formula  symmetry  theory  bulk modulus [GPa]
Sc2VRe3  R-3m  r²SCAN  209